Simulation summary

Task: estimate the RPBE result for NbW6 (space group Fmmm) (-3% uniaxial strain along [100]) (remark: doubtful: the k-mesh, or the interpolation on it, may be too coarse).
Answer: electronic DOS in a window of about ±0.2 eV centered on the Fermi energy 0.413 states/eV per atom

Q: What does GGA-PBEsol give for VNbO4 (space group Cmmm) (+1.5% biaxial strain in the (001) plane)?
A: The electronic DOS in a window of about ±0.2 eV centered on the Fermi energy is 0.525 states/eV per atom, the spin polarization near E<sub>F</sub> is 79.83 %, the max. atomic spin moment m<sub>s</sub> is 1.449 μB, the strain energy is 5.218 meV per atom and the average in-plane normal stress (+ tensile, − compressive) is 5.530 GPa.

Q: What does optB86b-vdW give for beta′-AgZn?
A: The electronic DOS in a window of about ±0.2 eV centered on the Fermi energy is 0.248 states/eV per atom and the mean magnitude of the group velocity on the Fermi surface is 14.60 10⁵ m/s.

Q: What does GGA-PBE give for TiNiGe<sub>2</sub>Si<sub>2</sub> (space group No. 5)?
A: The electronic DOS in a window of about ±0.2 eV centered on the Fermi energy is 0.530 states/eV per atom.

Task: estimate the revPBE result for HfVSiGe (space group No. 25).
Answer: electronic DOS in a window of about ±0.2 eV centered on the Fermi energy 0.676 states/eV per atom

Q: What does LDA give for ZrTi3Si2Ge2 (space group Pmm2) (at 4 GPa)?
A: The electronic DOS in a window of about ±0.2 eV centered on the Fermi energy is 0.522 states/eV per atom.

Q: What does GGA-PBE give for WMoN (space group No. 160) (at 4.5 GPa)?
A: The electronic DOS in a window of about ±0.2 eV centered on the Fermi energy is 0.543 states/eV per atom and the mean magnitude of the group velocity on the Fermi surface is 4.053 10⁵ m/s.

Task: estimate the GGA-PBEsol result for BaHgPb (space group No. 12) (+4.5% biaxial strain in the (001) plane) (remark: doubtful).
Answer: electronic DOS in a window of about ±0.2 eV centered on the Fermi energy 0.285 states/eV per atom

Q: What does GGA-PBE give for FePtPdNi (space group P2/m) (+3% uniaxial strain along [100])?
A: The electronic DOS in a window of about ±0.2 eV centered on the Fermi energy is 1.108 states/eV per atom, the mean magnitude of the group velocity on the Fermi surface is 2.903 10⁵ m/s, the spin polarization near E<sub>F</sub> is -65.70 %, the max. atomic spin moment m<sub>s</sub> is 3.167 μB, the strain energy is 8.367 meV per atom and the uniaxial tensile stress (negative in compression) is 6.375 GPa.

Q: What does revTPSS give for MgZn<sub>5</sub>Bi<sub>4</sub> (space group No. 111) (remark: doubtful)?
A: The electronic DOS in a window of about ±0.2 eV centered on the Fermi energy is 0.261 states/eV per atom.

Task: estimate the PBEsol+D3 result for C15 CaAl<sub>2</sub> (at 1 GPa).
Answer: electronic DOS in a window of about ±0.2 eV centered on the Fermi energy 0.445 states/eV per atom

Q: What does optB88-vdW give for WC-type niobium mononitride (+2% biaxial strain in the (0001) plane)?
A: The electronic DOS in a window of about ±0.2 eV centered on the Fermi energy is 0.135 states/eV per atom, the strain energy is 19.31 meV per atom and the average in-plane normal stress (+ tensile, − compressive) is 13.37 GPa.

Task: estimate the WC result for RuCoSi<sub>2</sub> (space group No. 4) (-3% biaxial strain in the (001) plane) (remark: doubtful: the average over energy may be far from the value at the Fermi level itself, and can even change the other way).
Answer: electronic DOS in a window of about ±0.2 eV centered on the Fermi energy 0.706 states/eV per atom

Q: What does GGA-PBEsol give for Li<sub>3</sub>SeS<sub>2</sub> (space group No. 123) (at 15 GPa)?
A: The electronic DOS in a window of about ±0.2 eV centered on the Fermi energy is 0.235 states/eV per atom.

Q: What does LDA give for NiAs-type titanium arsenide (+1.6% biaxial strain in the (0001) plane)?
A: The electronic DOS in a window of about ±0.2 eV centered on the Fermi energy is 0.779 states/eV per atom, the mean magnitude of the group velocity on the Fermi surface is 2.981 10⁵ m/s, the strain energy is 4.131 meV per atom and the average in-plane normal stress (+ tensile, − compressive) is 2.530 GPa.

Task: estimate the LDA result for MgCu<sub>3</sub>O<sub>4</sub> (space group No. 99).
Answer: electronic DOS in a window of about ±0.2 eV centered on the Fermi energy 0.393 states/eV per atom

Q: What does LDA give for GaAl (space group No. 166) (+4.5% shear strain between [1-100] and [0001])?
A: The electronic DOS in a window of about ±0.2 eV centered on the Fermi energy is 0.396 states/eV per atom, the mean magnitude of the group velocity on the Fermi surface is 14.34 10⁵ m/s, the strain energy is 0.069 meV per atom and the shear stress is 0.134 GPa.

Task: estimate the GGA-PBEsol result for ZrPt<sub>2</sub>NiGe<sub>4</sub> (space group No. 6) (+2% uniaxial strain along [010]).
Answer: electronic DOS in a window of about ±0.2 eV centered on the Fermi energy 0.520 states/eV per atom, strain energy 1.879 meV per atom and uniaxial tensile stress (negative in compression) 1.729 GPa

Q: What does GGA-PBEsol give for MgAgZnSn (space group No. 216)?
A: The electronic DOS in a window of about ±0.2 eV centered on the Fermi energy is 0.464 states/eV per atom and the mean magnitude of the group velocity on the Fermi surface is 10.36 10⁵ m/s.

Q: What does WC give for Ta<sub>2</sub>W<sub>2</sub>CN<sub>3</sub> (space group No. 44) (+2.4% uniaxial strain along [100])?
A: The electronic DOS in a window of about ±0.2 eV centered on the Fermi energy is 0.254 states/eV per atom.

Q: What does PW91 give for ZrTiSiGe (space group No. 47)?
A: The electronic DOS in a window of about ±0.2 eV centered on the Fermi energy is 0.525 states/eV per atom.

Q: What does GGA-PBE give for Pb<sub>2</sub>HfTaO<sub>6</sub> (space group No. 123) (-0.5% biaxial strain in the (001) plane)?
A: The electronic DOS in a window of about ±0.2 eV centered on the Fermi energy is 0.325 states/eV per atom.

Task: estimate the GGA-PBEsol result for Ti3W4 (space group Fmmm).
Answer: electronic DOS in a window of about ±0.2 eV centered on the Fermi energy 1.210 states/eV per atom

Q: What does optB88-vdW give for 1T-molybdenum(IV) sulfide (space group No. 164)?
A: The electronic DOS in a window of about ±0.2 eV centered on the Fermi energy is 0.422 states/eV per atom.